Simulation summary

Crystal	Case	Theory	Remark	Thermodynamic threshold energy at 0 K [eV]
gas-phase dissociative ionization e⁻ + TeMe(CF3) → Te(CF3) + CH3⁺ + 2 e⁻	-	PBE0-D3(BJ)//ωB97X-D3(BJ)	not checked against measurements	12.32
the gas-phase dissociative electron attachment e⁻ + SiCl2(SMe) → SiCl(SMe)⁻ + Cl	-	B2GP-PLYP-D3(BJ)//ωB97X-D3(BJ)	not checked against measurements	1.95
the gas-phase dissociative electron attachment e⁻ + ZrOF → ZrF + O⁻	-	CCSD(T)//ωB97X-D3(BJ)	not checked against measurements; a ground state's spin is unsure	6.26
gas-phase dissociative electron attachment e⁻ + Htriaz → (CH3)2CHNNNH⁻ + iPr	parent molecule: 1,3-diisopropyltriazene	r2SCAN-D4//ωB97X-D3(BJ)	not checked against measurements	1.10
the gas-phase dissociative electron attachment e⁻ + Ru(C2Me2)(CO)4 → Ru(CO)4⁻ + MeC≡CMe	C2Me2: 2-butyne	B2GP-PLYP-D3(BJ)//ωB97X-D3(BJ)	not checked against measurements	-0.84
gas-phase dissociative ionization e⁻ + MoO(NMe2)2 → Mo(NMe2)2⁺ + O + 2 e⁻	-	PBE0-D3(BJ)//ωB97X-D3(BJ)	not checked against measurements	12.20
the gas-phase ion-pair formation e⁻ + HfCl4(OMe2) → HfCl4⁻ + Me2O⁺ + e⁻	-	ωB97M-V//ωB97X-D3(BJ)	not checked against measurements	9.34
gas-phase ion-pair formation e⁻ + Co(CO)(NO)(NCMe) → Co(NO)(NCMe)⁻ + CO⁺ + e⁻	NCMe: acetonitrile	r2SCAN-D4//ωB97X-D3(BJ)	not checked against measurements	14.49
the gas-phase dissociative ionization e⁻ + SnMe3(Me-amd) → SnMe3 + Me-amd⁺ (rearranged) + 2 e⁻	Me-amd: N,N'-dimethylacetamidinato	B2GP-PLYP-D3(BJ)//ωB97X-D3(BJ)	not checked against measurements	11.38
gas-phase ion-pair formation e⁻ + GaMe(SH) → Ga(SH)⁺ + CH3⁻ + e⁻	-	r2SCAN-D4//ωB97X-D3(BJ)	not checked against measurements	10.14
the gas-phase dissociative ionization e⁻ + NbBr3 → NbBr2 + Br⁺ + 2 e⁻	-	B2GP-PLYP-D3(BJ)//ωB97X-D3(BJ)	not checked against measurements	15.40
the gas-phase ion-pair formation e⁻ + RhCl2(OH) → RhCl2⁺ + OH⁻ + e⁻	-	CCSD(T)//ωB97X-D3(BJ)	not checked against measurements; some of this molecule's thresholds have a large triples correction; a ground state's spin is unsure	10.65
gas-phase ion-pair formation e⁻ + MoO2Cl(NMe2) → MoO2(NMe2)⁺ + Cl⁻ + e⁻	-	r2SCAN-D4//ωB97X-D3(BJ)	not checked against measurements	8.76
the gas-phase dissociative electron attachment e⁻ + ZnBrI → ZnI + Br⁻	-	ωB97M-V//ωB97X-D3(BJ)	not checked against measurements	0.50
gas-phase electron-impact dissociative ionization TiH3Cl + e⁻ → TiH3⁺ (rearranged) + Cl + 2e⁻	-	ωB97M-V//ωB97X-D3(BJ)	not checked against measurements; unsure, as CCSD(T) disagrees	11.40
gas-phase dissociative ionization e⁻ + GeMe(OMe) → Ge(OMe)⁺ + CH3 + 2 e⁻	-	B2GP-PLYP-D3(BJ)//ωB97X-D3(BJ)	not checked against measurements	9.15
the gas-phase dissociative ionization e⁻ + C2H5I → CH3CHI + H⁺ + 2 e⁻	parent molecule: iodoethane	ωB97M-V//ωB97X-D3(BJ)	-	17.63
gas-phase dissociative electron attachment e⁻ + MgMe(OH) → MgMe + OH⁻	-	ωB97M-V//ωB97X-D3(BJ)	not checked against measurements	3.07
gas-phase ion-pair formation e⁻ + Ru(MeCp)H → RuH⁺ + MeCp⁻ + e⁻	-	ωB97M-V//ωB97X-D3(BJ)	not checked against measurements; a ground state's spin is unsure	10.35
the gas-phase dissociative electron attachment e⁻ + InCl(NMe2) → InCl + NMe2⁻	-	ωB97M-V//ωB97X-D3(BJ)	not checked against measurements	0.04
gas-phase electron-impact dissociative ionization e + TiBr4 → TiBr3⁺ + Br + 2e	-	B2GP-PLYP-D3(BJ)//ωB97X-D3(BJ)	not checked against measurements	11.84
the gas-phase dissociative ionization e⁻ + CoCl2(NH3) → CoCl2 + NH3⁺ + 2 e⁻	-	PBE0-D3(BJ)//ωB97X-D3(BJ)	not checked against measurements	11.13
gas-phase dissociative ionization e⁻ + Ta(SiMe3)F4 → Ta(SiMe3)F3⁺ + F + 2 e⁻	-	B2GP-PLYP-D3(BJ)//ωB97X-D3(BJ)	not checked against measurements	12.69
gas-phase dissociative ionization e⁻ + InMe2(CF3) → InMe(CF3)⁺ + CH3 + 2 e⁻	-	B2GP-PLYP-D3(BJ)//ωB97X-D3(BJ)	not checked against measurements	9.41